First-principles data

- CaMgSe2 (space group R-3m), aluminum-for-magnesium substitution: r2SCAN with HSE06 band edges ε(0/+) − Ev 2.54 eV, Ec − ε(0/+) 0.83 eV, ε(-/0) − Ev 2.89 eV, Ec − ε(-/0) 0.48 eV
- CdGeAsP (space group Cc), Ni on Ge's site, in the growth that favours it most: r2SCAN with HSE06 band edges formation energy in the 0 charge state with the Fermi level at the valence band maximum 2.35 eV, formation energy in the -1 charge state with the Fermi level at the valence band maximum 2.44 eV, formation energy in the -2 charge state with the Fermi level at the valence band maximum 3.23 eV, formation energy in the -3 charge state with the Fermi level at the valence band maximum 4.68 eV
- BaSi6N8 (space group Imm2), phosphorus-for-nitrogen substitution, on the 4c site with fractional coordinates (0.22, 0, 0.54): HSE ε(0/+) − Ev 0.89 eV, Ec − ε(0/+) 3.63 eV
- K2LiInAs2 (space group Cmce), oxygen-for-arsenic substitution, site (0, 0.1, 0.23), multiplicity 8, Wyckoff letter f: HSE (remark: further charges may be stable) ε(-/+) − Ev 1.29 eV, Ec − ε(-/+) 0.13 eV
- LaVGe3 (space group P63/mmc), (0001) surface, top layer a half layer of V, then LaGe3: r²SCAN mean in-plane tensile surface stress 0.0 N/m
- (LuxIn1−x)2Si2O7 (x = 0.35) (space group C2/m), random mixed crystal: r²SCAN average lutetium–oxygen nearest-neighbour (NN) separation 2.22 Å, average indium–oxygen nearest-neighbour (NN) separation 2.18 Å
- Sr2NF (space group Fd-3m), oxygen-for-nitrogen substitution, at the defect's most favorable μ limit: r2SCAN with HSE06 band edges formation energy in the +1 charge state with the Fermi level at the valence band maximum -1.49 eV, formation energy in the 0 charge state with the Fermi level at the valence band maximum 0.72 eV, formation energy in the -1 charge state with the Fermi level at the valence band maximum 2.63 eV
- CdZn3Te4 (space group P-43m), interstitial hydrogen atom: HSE ε(-/+) − Ev 1.16 eV, Ec − ε(-/+) 0.88 eV
- Mn3Pt (space group P-4m2), (001) surface, top layer MnPt, then Mn: r²SCAN work function 4.2 eV
- Bi6RuO12 (space group P-1), (01-1) surface, top layer Bi, then O and O: r²SCAN work function 4.5 eV
- m-HfO2, defect pair of a titanium-for-hafnium substitution and a fluorine-for-oxygen substitution: HSE total spin moment for q = +1 0 μ_B, total spin moment for q = 0 1 μ_B, total spin moment for q = -1 2 μ_B
- Cs2Ba3Cu2Sb2S10 (space group C2/m), F on S's site, site 8j at 0.17 0.26 0.23: r2SCAN+rVV10 with HSE06 band edges emission FWHM at 300 K for hole capture in charge state -2 0.45 eV
- C12H14O16Zn3 (space group P-1): r2SCAN+rVV10 vertical distance between the top and bottom atoms of a layer 7.56 Å, repeat distance per layer in the bulk 6.87 Å, minimum interatomic separation between neighbouring layers 2.27 Å
- marcasite CrSb2, (010) surface, top layer a half layer of Cr, then Sb: r²SCAN surface formation energy 1.2 J m-2
- rutile-type PdF2, neutral fluorine vacancy, at the F-rich extreme: r²SCAN unrelaxed defect formation energy 4.09 eV, ΔM_tot 1 μ_B
- ε-MoO3, (001) surface, top layer O, then Mo, from the bulk band edges: r2SCAN+rVV10 electron affinity (EA) 6.6 eV [expt.: MoO3 (Pnma): electron affinity = 6.4 eV]
- AgVO3·H2O (space group Pnma), strontium-for-silver substitution: r2SCAN+rVV10 with HSE06 band edges ZPL position for hole capture by a center of charge 0 2.25 eV, Franck–Condon relaxation energy on hole trapping by the 0 charge state 0.49 eV, average phonon energy ⟨ħω⟩ for hole trapping at a defect of charge 0 109 meV, ΔEb (classical, nonradiative hole capture, q = 0) 1.56 eV, emission peak energy for radiative hole capture in charge state 0 1.76 eV, emission FWHM at 300 K for hole capture in charge state 0 0.55 eV
- BaGaAlTe4 (space group P4/nbm), (110) surface, top layer a half layer of Ba, then Te: r2SCAN+rVV10 surface formation energy 0.5 J m-2
- Sm(IO3)3 (space group P21/c), chlorine-for-oxygen substitution, Wyckoff 4e, x = 0.36, y = 0.66, z = 0.05: r2SCAN with HSE06 band edges N_unpaired (q = +1) 0.00, N_unpaired (q = 0) 1, N_unpaired (q = -1) 0.00
- Zn8Se7S (space group F-43m), N on Se's site, site 4a at 0 0 0: r2SCAN with HSE06 band edges ε(-/0) − Ev 0.12 eV, Ec − ε(-/0) 2.35 eV
- Fe(TeO3)F (space group P21/c), (011) surface, ending in F over F and TeO, from the bulk band edges: r2SCAN+U ionization potential (IP) 8.1 eV
- AgGeSbO5 (space group C2/c), interstitial hydrogen atom, at the defect's most favorable μ limit: r2SCAN with HSE06 band edges (remark: further charges may be stable) formation energy ΔEf with the Fermi level at the center of the bandgap 0.44 eV
- RbC4N5 (space group P21/c), sulfur-for-nitrogen substitution, Wyckoff 4e, x = 0.12, y = 0.63, z = 0.91: DD-RSH-CAM ε(0/+) − Ev 4.23 eV, Ec − ε(0/+) 3.01 eV
- rutile SnO2, defect pair of a zinc-for-tin substitution and a zinc-for-tin substitution: PBE0 (remark: the host may rearrange around Zn_Sn–Zn_Sn(-2)) ε(3-/2-) − Ev 2.63 eV